Within DFT-r2SCAN, substitutional Si (for Co) at the B20-CoSi/Ru (001)/(0001) coincidence interface (one antisite per 0.96 nm² of interface, 5:15 surface-cell match, rotation angle 11.6°, Ru under 2.5% and -1.4% in-plane strain) (remark: not checked against measurements; an idealized interface, with no sites tried inside the Ru; r2SCAN probably overstates its magnetism; the host has moments that may be an artifact; the interface was relaxed in a higher electronic state; the conductor would break within itself first) is found to have a free-surface segregation energy of an antisite atom from a substitutional site in bulk CoSi to the CoSi fracture surface (negative if bound) of -2.15 eV.